Calculated properties

DFT-HSE06 run on cubic gallium antimonide, Zn_i finished: r_min(Zn–Ga), charge state q = +1 = 2.73 Å, r_min(Zn–Ga), charge state q = 0 = 2.70 Å